compound, symmetry, case, method, remark, result
γ-GdH₃, -, "neutral missing gadolinium atom (V_Gd), supercell of 24 atoms", PBEsol, -, mean radial shift ⟨Δr⟩ of the defect's first neighbours (negative if inward) 0.311 Å; maximum displacement of a host atom from its unrelaxed position 1.873 Å
La₂VPt₃Si₄, "P4̄m2, no. 115", "zinc on the silicon site (Zn_Si) (site 2 of 3), substitution level 1/16", v2-sregTM, -, average DOS within approximately ±0.4 eV of the Fermi level 0.566 states/eV per atom; DOS spin polarization near EF 12.25 %; largest single-site spin moment (m_max) 1.688 μB
Ni2AuIn, I-4m2, "(100) surface, 3.8 Å film", PBEsol, -, net magnetic moment μ 0.18 Bohr magnetons per atom
La2NiGeO6, C2/m, "neutral Li interstitial, 30-atom cell, from the pure elements", HSE06, not the ground state; doubtful: it includes the strain energy of another functional's geometry, formation enthalpy 3.27 eV